With DFT (r2SCAN), we obtain for NiAs-type TiSb a calculated energy gap of 0.00 eV.
With r2SCAN+U, we obtain for LuMnO3 in Pnma an electron effective mass me* along the b direction of 0.82 mₑ, an effective mass of electrons along the crystallographic c axis of 2.2 mₑ and an effective mass of electrons along the crystallographic a axis of 3.6 mₑ.
With r2SCAN+rVV10, we obtain for CsBrCl in I4/mmm an in-plane (ab) electron effective mass of 9.7 mₑ and an effective mass of electrons along the crystallographic c axis of 0.81 mₑ.
Calculations on La6CP2 in P21/c with r2SCAN+rVV10 yield an occupied P 3p band centre relative to EF of -2.83 eV.
Calculations on Sc₃Zr₃MnTe₂ in P6̄2m with DFT (r2SCAN) yield a L* of 74, an a* value of 2, a CIE 1976 b* coordinate of 3 and a C* (CIELAB color) of 4.
Calculations on Cs₃LaAc₂S₆ in C2/m with DFT (r2SCAN) yield a band gap Eg neglecting spin-orbit coupling (r2SCAN) of 2.95 eV.
With DFT (r2SCAN), we obtain for Tl₂CuPdCl₆ in I4/mmm a distance between the nearest copper and chlorine atoms of 2.31 Å, a distance between the nearest palladium and chlorine atoms of 2.41 Å and a distance between the nearest thallium and chlorine atoms of 3.45 Å.
With r2SCAN+rVV10, we obtain for KNaSe3 in Cmc21 a Vzz(K) of 0.77 ×10²¹ V/m², a ηQ(K) of 0.93, a magnitude of the K quadrupole coupling constant of 1.12 MHz, a frequency of the uppermost K NQR line of 0.638 MHz, a Vzz(Na) of -0.41 ×10²¹ V/m² and a ηQ(Na) of 1.
Calculations on Tl₄FeF₆ in P4/mnc with r2SCAN+U yield a distance between the nearest iron and fluorine atoms of 1.99 Å and a distance between the nearest thallium and fluorine atoms of 2.62 Å.
Calculations on Na₂BaNpBr₈ in P2/m with r2SCAN+rVV10 shifted to the HSE06 gap yield a calculated optical absorption onset relative to Eg of 0.26 eV, a direct optical absorption onset E_onset at 10 μm⁻¹ of 4.97 eV, a direct absorption coefficient at 589 nm of 0.15 per μm and an ideal solar cell efficiency η (thickness L = 0.5 μm, direct absorption) of 11.2 %.
With hybrid DFT (HSE06), we obtain for NdH₂I in R3̄m (remark: 4f levels left out) a calculated energy gap of 2.37 eV.
Calculations on LaCoPdAs₂ in P4/nmm with DFT (r2SCAN) yield a mean Bader charge on lanthanum atoms of 1.59 e, a mean Bader charge on cobalt atoms of -0.08 e, a mean Bader charge on palladium atoms of -0.34 e and a mean Bader charge on arsenic atoms of -0.58 e.
With hybrid DFT (HSE06), we obtain for Tl₄Ca₃F₁₀ in I4/mmm a calculated energy gap of 5.25 eV.
With DFT (r2SCAN), we obtain for LaZnAl in Pnma a real part ε1 of the complex permittivity for 633 nm light of 1.2 and an imaginary part of the dielectric function at 633 nm of 26.
Calculations on Tm₆WO₁₂ in R3̄ with hybrid DFT (HSE06) (remark: 4f levels left out) yield a calculated energy gap of 4.47 eV.
Calculations on CsAgMnTe3 in P21/m with r2SCAN+rVV10 yield a ΔEf of -0.57 eV/atom.